First-principles data

Within HSE06 on r²SCAN geometries, GaN (P63mc) with Ge on 6.25% of the N sites (2.7×10²¹ cm⁻³) (periodic array of neutral dopants, at the undoped r2SCAN lattice, no spin-orbit coupling) (remark: not checked against measurements; the valence band edge is ill-defined) is found to have a calculated mean energy of the third-lowest majority-spin impurity band in the gap (above the valence band edge) of 1.51 eV, a calculated bottom of the third-lowest majority-spin impurity band in the gap (above the valence band edge) of 0.82 eV, a calculated top of the third-lowest majority-spin impurity band in the gap (above the valence band edge) of 2.07 eV, a filling of the third-lowest majority-spin impurity band in the gap of 94 %, a share on Ge of the third-lowest majority-spin impurity band in the gap of 33 % and a share on Ge's neighbors of the third-lowest majority-spin impurity band in the gap of 28 %.